* ordered Hf0.5Zr0.5Br4 (P2): SCAN (remark: doubtful: it includes the strain energy of another functional's geometry) energy relative to the composition-weighted average of ZrBr4 and HfBr4 in their P2/c forms -0.049 meV/atom